Computed values

compound, space group, method, remark, result
SrAl₂Po₄, I422, DFT-PBEsol, -, electron effective mass 0.23 m_e
TeSe2, C2, PET-MAD-S 1.6+D3(BJ) (machine-learned potential), doubtful: it relaxed to a cell whose proportions differ from the given one's by over 8%, volume 28.8 Å³/atom